Calculated properties

[PBEsol] GaTe, sheet, +1.2% biaxial strain in its plane: electron affinity (EA) = 3.9 eV
[RPBE] BN, ultrathin sheet: electron affinity (EA) = 1.2 eV
[HSE06@PBE] GaSe, sheet: electron affinity (EA) = 3.5 eV
[PBEsol] BiSbI₆, ultrathin sheet: electron affinity (EA) = 3.9 eV
[PBE] ZrS₂, ultrathin sheet, in-plane εxx = εyy = -2%: electron affinity (EA) = 5.4 eV
[HSE06@PBE] Ga₂SeS, ultrathin sheet, in-plane εxx = εyy = +1%: electron affinity (EA) = 3.8 eV
[PBE] WMoSe₄, ultrathin sheet, in-plane εxx = εyy = -1.6%: electron affinity (EA) = 3.7 eV
[PBEsol] GeSb₂SeTe₃, ultrathin sheet, in-plane εxx = εyy = +2% (remark: doubtful): electron affinity (EA) = 4.3 eV
[PBE] TiS₂, ultrathin sheet: electron affinity (EA) = 5.7 eV
[r²SCAN] W2S3Se, sheet, +2% uniaxial strain along a shortest lattice vector (remark: doubtful): electron affinity (EA) = 3.8 eV
[RPBE] PbSnS₂, ultrathin sheet, in-plane εxx = εyy = +0.75% (remark: doubtful): electron affinity (EA) = 3.3 eV
[PBEsol] GeS, ultrathin sheet, uniaxial strain of +1.6% in the sheet plane, transverse to the shortest primitive vector, no Poisson relaxation: electron affinity (EA) = 3.4 eV
[PW91] HgGeI4, sheet: electron affinity (EA) = 4.8 eV
[PBEsol+D3] Sb₂S₃, ultrathin sheet, in-plane εxx = εyy = -1%: electron affinity (EA) = 5.0 eV
[r²SCAN] Pb₂SSe, ultrathin sheet (remark: doubtful): electron affinity (EA) = 2.7 eV
[PBE] SnS, ultrathin sheet, in-plane εxx = εyy = +1.5%: electron affinity (EA) = 3.2 eV
[LDA] MoSe₂, ultrathin sheet: electron affinity (EA) = 3.8 eV
[WC] HfO₂, ultrathin sheet, in-plane εxx = εyy = +2.4%: electron affinity (EA) = 3.3 eV
[rev-vdW-DF2] Pb₄S₃Se, ultrathin sheet (remark: doubtful): electron affinity (EA) = 3.5 eV
[PBE] GaOCl, ultrathin sheet: electron affinity (EA) = 6.9 eV
[MS2] Mo₂S₃Se, ultrathin sheet (remark: doubtful): electron affinity (EA) = 4.6 eV
[PBE] HfS₂, ultrathin sheet: electron affinity (EA) = 5.1 eV
[r²SCAN] BSb, ultrathin sheet: electron affinity (EA) = 4.2 eV
[PBEsol] GaS, ultrathin sheet, using the GaSe cell parameters: electron affinity (EA) = 4.5 eV
[LDA] TlI, ultrathin sheet, in-plane εxx = εyy = +6%: electron affinity (EA) = 3.1 eV
[RPBE] Sb2SeTe2, sheet: electron affinity (EA) = 4.2 eV
[PBE] MoS₂, ultrathin sheet: electron affinity (EA) = 4.3 eV
[PBE0@PBE] HfZrS₂Se₂, ultrathin sheet, in-plane εxx = εyy = +0.75%: electron affinity (EA) = 4.4 eV
[PBE+SOC] MoSSe, ultrathin sheet, in-plane εxx = εyy = +2% (remark: doubtful): electron affinity (EA) = 3.9 eV
[PBE] BiSb₅Se₉, ultrathin sheet: electron affinity (EA) = 5.0 eV
[RPBE+D3+SOC] BeSiCSe, ultrathin sheet (remark: doubtful): electron affinity (EA) = 4.2 eV
[PBE0@PBE] InGaSe₂, ultrathin sheet, using the InGaS₂ cell parameters (remark: doubtful): electron affinity (EA) = 3.3 eV